First-principles data

Ag1 O3 Ta1 (C2/m), +1.6% biaxial strain in (010), no Poisson relaxation | HSE06 | calculated minimum direct band gap: 3.213 eV
As1 Ga2 In1 P2 (I-4m2) | evGW0@r²SCAN | calculated minimum direct band gap: 1.739 eV
ordered MgS0.4Te0.6 (I-4m2), strained +1.8% in shear between [110] and [001] | r2SCAN | lowest zone-center optical phonon frequency (negative if imaginary): 43.95 1/cm | average high-frequency dielectric constant: 4.647 | static refractive index n(0) averaged over directions: 2.156
InAlPAs (R3m), +0.5% biaxial strain in the (0001) plane | DSH | calculated band gap Eg: 2.1 eV
In1 Li1 Te2 (P-3m1) | r2SCAN (remark: without LO-TO splitting) | top zone-centre optical mode: 235 1/cm
Al2 Ni1 Pt1 (Fm-3m) | EAM (force field) | elastic modulus C11: 82.62 GPa | elastic modulus C12: 126.1 GPa | elastic modulus C44: 45.32 GPa
Ba2 Fe1 O3 (Immm) | PET-OMat-S (machine-learned potential) | volume: 18 Å³ per atom
Ga1 Ir1 Li1 Ta1 (F-43m) | vdW-DF-cx | E_form: -0.5 eV per atom
Sb1 Ti1 W2 (P42/mmc) | r²SCAN+D3(BJ) | E_form: 0.0 eV per atom
Fr1 I2 K1 (R-3m), (0001) biaxial strain, ε = +1.5% | r2SCAN (remark: without LO-TO splitting) | top zone-centre optical mode: 100 1/cm
Ag1 Mg3 Si2 Y3 (P-62m) | r2SCAN | electronic DOS in a window of about ±0.2 eV centered on the Fermi energy: 0.302 states/eV per atom
ordered Sr0.25Ca0.75O (Pm-3m), (001) biaxial strain, ε = +3% | rigid-ion Morse (force field) | volume: 15 Å³ per atom